{"formula": "Cl diffusion along the coincidence interface of Cu(111) with C-terminated 3C-SiC(-1-1-1)", "case": "coincidence-site match of 13:9 surface cells, θ = 13.9°, SiC strain -1.4%, -1.4%", "xc": "PBEsol", "remark": "the same calculation in r2SCAN missed its lab check; an idealized interface", "segregation energy relative to the most stable site in bulk Cu (negative = favourable) [eV]": -0.75}